DFT results

formula	space group	system	theory	remark	E_vac − EF [eV]
Ag6Al	#148	(0001) facet, film 4.7 angstroms in thickness	LDA	-	4.74
Ba2Sr6Ca	#12	(110) facet, film 10.8 angstroms in thickness	r2SCAN	-	2.35
Ba2Pt2Al	#166	(11-20) facet, film 8.7 angstroms in thickness	HSE06	-	2.39
BaSr2Au6	-	(10-10)-cut slab, ~7 Å slab cut parallel to {11-20} of the hexagonal parent structure, with Ag occupying the outermost Au sites	HSE06	-	3.30
Ru2Pt3	#166	(10-11) facet, film 4.7 angstroms in thickness	PBEsol	-	5.27
NbFeGe	Pnma	(010) surface, 9.5 Å film	HSE12s	-	4.29
NbSn2S6	-	atomically thin sheet	r2SCAN+D3(BJ)	-	6.12
BaMnPF	#129	(100) facet, film 5.9 angstroms in thickness	r2SCAN	-	2.46
FeCuO	#129	atomically thin sheet, 2 layers thick	rVV10+SOC	not the ground state	4.82
Hf5N4	#87	(100) facet, film 3.5 angstroms in thickness	PBEsol	-	2.83
Zr2Ni2Ag	#127	(100) facet, film 10.5 angstroms in thickness	PBEsol	-	3.68
ScNbN2	#194	(11-20) facet, film 6.1 angstroms in thickness	r2SCAN+SOC	-	3.21
rock-salt neptunium nitride	-	(001) facet, film 9.6 angstroms in thickness	r2SCAN	-	2.21
B2 LuCd	-	(110) facet, film 7.7 angstroms in thickness	PBEsol	-	3.96
CaAu2In2	-	(100)-cut slab, around 9 Å in thickness, indices relative to the ordered structure's axes, outermost In exchanged for Ge	r2SCAN	-	3.98
CoNiCu	#99	(110) facet, film 5.2 angstroms in thickness	PBEsol	-	4.89
CaIrGa3	#107	(100) facet, film 6.3 angstroms in thickness	r2SCAN+SOC	doubtful: the cell's symmetry or starting geometry may have kept it from a lower structure	3.96
NbW	-	(111) film, about 7 Å thick, with V for the outermost Nb	r2SCAN	doubtful	3.93
Ta2WTiC4	-	(100) film, about 9 Å thick, with V for the outermost Ti	PBEsol	-	3.88
IrRhNi2	#119	(100) facet, film 5.4 angstroms in thickness	HSE06	-	5.17
La2CoAg	#11	(010) facet, film 4.5 angstroms in thickness	HSE06	-	2.58
BaGaAl	#187	(11-20) facet, film 8.9 angstroms in thickness	HSE06	-	3.03
In4S5Br	-	atomically thin sheet, intermediate defect pair	PBEsol	doubtful	4.47
ZrNiCuSi2	#119	(100) facet, film 3.7 angstroms in thickness	HISS+SOC	-	3.97
IrAl3	#136	(100) facet, film 13.1 angstroms in thickness	v2-sregTM	-	4.43
Sr2P	R-3m	(11-20) surface, 11.1 Å film	r2SCAN+rVV10	-	2.59
YPd2Sb	P63/mmc	(10-10) surface, 11.7 Å film	HSE06	-	3.49
LaAgAsF	-	(100)-cut slab, around 8 Å in thickness, indices relative to the ordered structure's axes, outermost F exchanged for Cl	PBEsol	-	4.18
MoRu3Al2	P4/mmm	(110) surface, 8.4 Å film	PBEsol	doubtful: this method may have relaxed the cell to another structure than the given one	4.86
WMo2O8	-	neutral W-on-Mo antisite in a sheet, 33-atom cell	optPBE-vdW	doubtful	5.89
Y5Bi4S	I4/m	(001) surface, 9.2 Å film	HSE06	-	3.42
Hf2ZrNbN3	R3m	(11-20) surface, 6.3 Å film	LDA	-	3.08